Computed values

| Formula | Space group | Functional | Formation energy per atom [eV/atom] |
|---|---|---|---|
| Sr2CuIn3 | Fmmm, no. 69 | r2SCAN meta-GGA | -0.42 |